Computed values

| formula | space group | functional | result |
|---|---|---|---|
| Cu2MgS4Ti | P-42m, #111 | r2SCAN | bulk modulus K 36 GPa |
| Pd4PrTe2 | P42/mnm, #136 | r2SCAN | relative width of the superconducting gap distribution on the Fermi surface (r2SCAN functional) 40 %; ξ0 (clean limit, r2SCAN) 191 nm; London magnetic penetration depth of the defect-free crystal from r2SCAN 99 nm; r2SCAN product λ⟨ω²⟩ of EPC constant and mean square phonon frequency 70 meV²; ω_log 8.5 meV |